We ran rev-vdW-DF2 on Ru(dmbd)(CO)$_{3}$(ads) → Ru(CH$_{3}$C(CH)C(CH$_{2}$)CH$_{3}$)(CO)$_{3}$(ads) + H(ads) on Ru(0001) bearing 3.8 NH per square nanometre (1.59 nm² cell, dmbd: 2,3-dimethylbutadiene) (remark: this method missed its lab check on clean surfaces' barriers; a ligand is bound by another atom than usual; DFT didn't follow the whole path) and found that its forward barrier E$_{a}$,fwd, referenced to the adsorbed reactant is 0.60 eV.